Ir2SrTa2 [I4/mmm] by DFT (r2SCAN) → perceptual lightness L* 70, CIELAB a* (+ red, − green) 3, b* -2, C* 4
Ba2Ag3Ga5 [Ibam] by DFT (r2SCAN) → occupation n_4p per Ga atom 2.5, occupied Ga 4p band center relative to the Fermi level -2.48 eV